amorphous In-Zn oxide (In:Zn = 2:1), O atom (bonded to 4 In; 3.10 Å from the defect) at an O vacancy (charge +2; the missing O was bonded to 3 In; nearest metals In at 2.0 Å, In at 2.3 Å, Zn at 3.3 Å, In at 3.3 Å and In at 3.6 Å) | r2SCAN (remark: not checked against measurements; a learned potential made the glass; the structure isn't a minimum in HSE06; includes a lasting rearrangement of the glass; without the cell's charged background, about 0.2 eV higher per unit of positive charge; with the core hole its sign may differ) | initial-state O 1s core-level shift (CLS) from the mean O binding energy in the defect-free film 0.35 eV | ΔE_B(O 1s, initial state) with respect to the same site in the defect-free cell 0.15 eV